ScZr2Al in I-4m2, no. 119 was studied in HSE06, where its mean atomic volume equals 21.2 A^3/atom.
Within PBEsol, quaternary Heusler TiFeCoAl is found to have a mean atomic volume of 11.8 A^3/atom.
Within vdW-DF-C09, BaSr2CaS4 in Cmmm, no. 65 is found to have a mean atomic volume of 26.9 A^3/atom.
CaMgPH in P4/nmm was studied in LDA+SOC, where its mean atomic volume equals 16.1 A^3/atom.
B3N2P in C222, no. 21 was studied in LDA, where its mean atomic volume equals 7.6 A^3/atom.
Within PBE0, MgAu2SiTe4 in I-42m is found to have a mean atomic volume of 30.4 A^3/atom.
InGa5Se5S in Cm, no. 8 (pressurized to 3 GPa) was studied in rVV10, where its mean atomic volume equals 24.0 A^3/atom.
ScBiS3 in P21/m, no. 11 was studied in r²SCAN+rVV10+SOC, where its mean atomic volume equals 25.4 A^3/atom.